| Compound | Symmetry | Case | Functional | Remark | Result |
|---|---|---|---|---|---|
| AlMg$_{4}$Sn (101) | P4/mmm, No. 123 | 15.4-Å-thick slab | HSE06 hybrid DFT | - | calculated band gap E$_{g}$ 0.00 eV |
| Ti4AuZn | P4/mmm | Zr substituting for Ti (next to 8 Ti and 4 Zn), 1 in 16 | HSE06 hybrid DFT | - | electronic density of states near the Fermi level (within about 0.4 eV) 0.464 states/eV per atom |
| BCaPt$_{3}$ | P$\bar{3}$1m, No. 162 | neutral calcium vacancy (14-fold site), 30-atom cell, chemical potentials of the pure elements | PET-OMat-S (machine-learned potential) | - | defect formation enthalpy ΔH$_{f}$ 1.73 eV |
| AlLa$_{2}$Pt$_{4}$Si$_{3}$ | C222, No. 21 | germanium dopant on a silicon site (4-fold site), 1 of 9 replaced | DFT (PBEsol) | - | electronic density of states near the Fermi level (within about 0.4 eV) 0.539 states/eV per atom |
| TaW3S4Se4 | Imm2 | neutral Se-on-S antisite (next to 1 Ta and 2 W), 24-atom cell | r2SCAN meta-GGA | - | electronic density of states near the Fermi level (within about 0.4 eV) 0.255 states/eV per atom |
| antiperovskite Sc3InN | Pm-3m | - | DFT-LDA | - | calculated band gap E$_{g}$ 0.00 eV |
| Sr3Al2Ge4 | C2/m | Zn substituting for Al, 1 in 6 | r2SCAN+SOC | doubtful: it includes the strain energy of another functional's geometry | substitution energy E$_{sub}$ 0.28 eV |
| AsRhSr (11$\bar{2}$0) | P6$_{3}$/mmc, No. 194 | 4.2-Å-thick slab | DFT (PBEsol) | - | calculated band gap E$_{g}$ 0.00 eV |
| Cd$_{8}$S$_{6}$SeTe | Pm, No. 6 | - | TM | - | hole effective mass (harmonic mean over directions) 0.275 m_0; optical transition energy (median) 5.117 eV |
| HgTl | - | (110)-oriented slab, ca. 11 Å thick, outermost mercury exchanged for lithium | r2SCAN meta-GGA | doubtful | electronic density of states near the Fermi level (within about 0.2 eV) 0.426 states/eV per atom |
| Co$_{8}$Mo (001) | I4/mmm, No. 139 | 7.0-Å-thick slab | r2SCAN meta-GGA | doubtful | total magnetic moment per atom 1.47 μ_B/atom |
| Ni$_{4}$Sc$_{2}$Si$_{4}$Zr | Immm, No. 71 | - | rSCAN | doubtful: it includes the strain energy of another functional's geometry | enthalpy of formation -0.89 eV/atom |